- CaZnO2 (Pnma): r2SCAN shear modulus 63.6 GPa, Young's modulus 160 GPa
- LaAlS₃ (Pnma): r2SCAN shear modulus 48 GPa, Young's modulus 121 GPa